We ran r2SCAN on V1 W1 in Cmmm, no. 65 (remark: doubtful: it includes the strain energy of another functional's geometry) and found that its formation energy is -0.07 eV/atom.
We ran r2SCAN on Ge1 Pb1 Pt4 in P-6m2, no. 187 and found that its formation energy is -0.01 eV/atom.